Simulation summary

compound	functional	E_surf [J/m^2]	distance in μ from phase coexistence [eV]	segregation energy E_seg [eV]
P in Si(001) (strain +3.5%, Δμ_H = −0.04 eV)	r²SCAN	0.297	0.17	-0.319